{"compound": "vacuum-separated HfO2 (101) slab containing 8 cation planes and constructed from the non-centrosymmetric orthorhombic structure (space group Pca2_1)", "system": "polar axis: c, biaxial strain: +1.5%, adsorbates: none", "method": "r²SCAN on r²SCAN+rVV10 geometries", "remark": "not checked against measurements; includes the effect of the field from its faces' net charge; it may have no barrier to the lower form; only metastable", "(E_slab − N·E_bulk)/(2A), with E_bulk at the same strain as the slab [J m-2]": 2.014, "energy relative to the unstrained bulk monoclinic (P21/c) phase [meV per cation]": 663.2}
{"compound": "vacuum-separated Hf0.5Zr0.5O2 (111) slab containing 5 cation planes and constructed from the non-centrosymmetric orthorhombic structure (space group Pca2_1)", "system": "polar axis: c, cation order: alternating Hf/Zr planes, biaxial strain: +1.5%, adsorbates: none", "method": "PBEsol on r²SCAN+rVV10 geometries", "remark": "not checked against measurements; includes the effect of the field from its faces' net charge", "(E_slab − N·E_bulk)/(2A), with E_bulk at the same strain as the slab [J m-2]": 1.370, "energy relative to the unstrained bulk monoclinic (P21/c) phase [meV per cation]": 473.6}
{"compound": "a free-standing (100) film of 4 cation layers cut from tetragonal (P42/nmc) ZrO2", "system": "indexed on a 3.6 × 3.6 × 5.2 Å cell, bare", "method": "one-shot HSE06 on r²SCAN+rVV10 orbitals and geometries", "remark": "not checked against measurements; the film left that phase as it relaxed, and what it became depends on the search", "surface excess energy per unit area relative to the parent crystal, averaged over both sides [J m-2]": 1.075, "energy with respect to the bulk monoclinic (P21/c) phase [meV per cation]": 724.4}